Simulation summary

| Crystal | Space group | Functional | Remark | Result | observed |
|---|---|---|---|---|---|
| Mo₃WNbTa | Pm | WC | doubtful: it includes the strain energy of another functional's geometry | ΔH_f -0.14 eV per atom | - |
| GaZnScO₄ | Imma | HSE06 | - | calculated minimum direct band gap 4.554 eV | - |
| MoPd3 | I4/mmm | r2SCAN | - | Debye temperature from elastic constants 388.2 K | - |
| Ir₂RuW | I-4m2 | PET-OMat-S (machine-learned potential) | - | C44 262.5 GPa; Poisson's ratio (Voigt–Reuss–Hill average) 0.234; speed of sound (longitudinal, polycrystalline) 5.582 km s⁻¹; polycrystalline transverse sound velocity 3.290 km s⁻¹; Debye temperature from elastic constants 443.4 K | - |
| Hg₂CuBSe₂S₂ | Pmn2₁ | PBEsol | without LO-TO splitting | highest optical phonon frequency at Γ 656 cm^-1 | - |
| Sn₄Cu₂In | R-3m | mBEEF | - | DOS within ~0.2 eV of E_F 0.374 states/eV per atom | - |
| rocksalt CsI | - | PET-OMAD-S (machine-learned potential) | - | compression modulus 9 GPa | CsI (Pm-3m): bulk modulus 12.6 GPa (adiabatic) |
| Sc3Sb2Se | P-3m1 | PBEsol | - | room-temperature resistivity 31.1 μΩ cm | - |